Crystal; Symmetry; System; Functional; Mean density of states in a window of roughly ±0.4 eV centred on EF [states/eV per atom]
HfNb3CN2; C2; vanadium-on-niobium substitution (site 3 of 3), 1 in 15; r²SCAN; 0.394
Sc3VRu4; P4/mmm; La substituting for Sc (14-fold site), 1 in 12; PBEsol; 0.594
Sr2Pd4Ge3Si; P-4m2; platinum-on-palladium substitution (site 3 of 3), 1 in 16; PBEsol; 0.508
Ti3Ta3GeSi2; P-62m; -; vdW-DF2; 0.826